Computed values

the gas-phase dissociation InH2(NH2)⁻ → InH2 + NH2⁻ by ωB97M-V//ωB97X-D3(BJ) (remark: not checked against measurements) → ΔE_diss(0 K) 2.92 eV
gas-phase dissociation GeCl3(OtBu)⁺ → GeCl2(OtBu)⁺ + Cl by ωB97M-V//ωB97X-D3(BJ) (remark: not checked against measurements; the ion is at best metastable) → ΔE_diss(0 K) 1.89 eV
gas-phase dissociation MgEtCl⁺ → MgEt + Cl⁺ by ωB97M-V//ωB97X-D3(BJ) (remark: not checked against measurements) → ΔE_diss(0 K) 9.37 eV
fragmentation of gaseous CoOF⁺ to CoO⁺ and a neutral F atom by ωB97M-V//ωB97X-D3(BJ) (remark: not checked against measurements; a ground state's spin is unsure; spin-contaminated) → ΔE_diss(0 K) 2.20 eV
formation of the H⁺ fragment ion from gaseous HNiPr2⁺ by neutral loss of (CH3)2CHNHC(CH3)2, parent molecule: diisopropylamine by ωB97M-V//ωB97X-D3(BJ) (remark: not checked against measurements) → ΔE_diss(0 K) 9.48 eV
gas-phase dissociation Mo(NtBu)2(OH)2⁺ → Mo(NtBu)2(OH) + OH⁺ by ωB97M-V//ωB97X-D3(BJ) (remark: not checked against measurements) → ΔE_diss(0 K) 9.63 eV
gas-phase dissociation SnMe2(OMe)⁺ → SnMe(OMe) + CH3⁺ by ωB97M-V//ωB97X-D3(BJ) (remark: not checked against measurements) → ΔE_diss(0 K) 4.46 eV
gas-phase dissociation MgHEt⁻ → MgEt + H⁻ by ωB97M-V//ωB97X-D3(BJ) (remark: not checked against measurements; the ion is at best metastable) → ΔE_diss(0 K) 2.24 eV
fragmentation of gaseous ReCl5⁺ to ReCl4⁺ and a neutral Cl atom by ωB97M-V//ωB97X-D3(BJ) (remark: not checked against measurements) → ΔE_diss(0 K) 1.28 eV
gas-phase dissociation LaCl3(NCMe)⁺ → LaCl2(NCMe) + Cl⁺, NCMe: acetonitrile by ωB97M-V//ωB97X-D3(BJ) (remark: not checked against measurements) → ΔE_diss(0 K) 8.75 eV
gas-phase dissociation Si(vinyl)2⁻ → Si(vinyl)⁻ + C2H3 by ωB97M-V//ωB97X-D3(BJ) (remark: not checked against measurements) → ΔE_diss(0 K) 3.59 eV
formation of the Br⁺ fragment ion from gaseous AlBrI⁺ by neutral loss of AlI by ωB97M-V//ωB97X-D3(BJ) (remark: not checked against measurements) → ΔE_diss(0 K) 6.61 eV